compound & space group & method & result \\
\hline
intermetallic BaMgZnGa₂ & No. 119 & r²SCAN & incompressibility 47 GPa \\
thallium lead indium bromide Tl₃PbIn₃Br₈ & No. 166 & HSE06 & calculated smallest direct gap 2.19 eV; calculated band-gap energy (incl. SOC) 2.06 eV; calculated spin-orbit-corrected direct band-gap energy 2.06 eV \\
intermetallic Sc₂Ni₆Al & No. 164 & r²SCAN & imaginary part of the dielectric constant due to interband transitions at 0.5 eV 87; imaginary part of the dielectric constant due to interband transitions at 0.75 eV 41; imaginary part of the dielectric constant due to interband transitions at 1 eV 37; imaginary part of the dielectric constant due to interband transitions at 1.25 eV 38; imaginary part of the dielectric constant due to interband transitions at 1.5 eV 33; imaginary part of the dielectric constant due to interband transitions at 2 eV 22 \\
AgNiCrF6 & P-31c & r²SCAN+U & calculated smallest direct gap 3.07 eV \\